Calculated properties

CaBiN (space group Cmcm), neutral N monovacancy, N-rich by r2SCAN+rVV10 -> formation energy 0.4 eV
Ca3Sc8ThO16 (space group Pm), neutral O vacancy, O-rich by r2SCAN meta-GGA -> formation energy 6.7 eV
α-ZnP2 (space group P4_32_12), neutral Zn monovacancy, Zn-rich by r2SCAN meta-GGA -> formation energy 3.5 eV
MgBeSe2 (space group I-42d), neutral Mg monovacancy, Mg-rich by r2SCAN+rVV10 -> formation energy 5.2 eV